Simulation summary

Calculations on the first intermediate in the cleavage of the Ga–N bond of the GaN cluster model Ga(OH)F(H2O)-NHGa(OH)2(H2O) by HF2⁻ in water (3 further explicit waters, etchant at 1 mol/L, a path on which the metal first binds the new group; at this point: with the bond whole and a new group other than water on the metal) with B3LYP-D4/C-PCM yield a Ga–N(leaving group) distance of 2.027 Å.
With B3LYP-D4/C-PCM, we obtain for first intermediate, Ga-N oxidation of GaCl2(H2O)-NH2 (GaN cluster) by Br2, aq. (3 further explicit waters, etchant at 1 mol/L, multistep oxidation; at this point: with the bond whole and no new group other than water on the metal) a Ga–N(leaving group) distance of 1.952 Å.